aqueous Si–N bond cleavage in SiF<sub>3</sub>-NHSiF<sub>3</sub> (Si3N4 cluster model) by H2O with the assistance of H<sub>3</sub>PO<sub>4</sub>, 3 further explicit waters, etchant at 1 mol/L, associative path; ωB97M-V/SMD//B3LYP-D4 (remark: this method missed its lab check); Gibbs free energy change from the separated reactants to the fourth intermediate (an adduct) at 25 °C -14.7 kJ/mol; Gibbs energy of the fifth transition state relative to the separated reactants, Si-O breaks and H transfer, 25 °C 25.6 kJ/mol; relative free energy ΔG of the adduct IM5 at 25 °C (separated reactants taken as zero) 8.7 kJ/mol; Gibbs energy ΔG of transition state 6 (silicon–nitrogen bond cleavage) at 25 °C referenced to the reactants at infinite separation 10.3 kJ/mol; Gibbs free energy of the product complex relative to the separated reactants at 25 °C -21.2 kJ/mol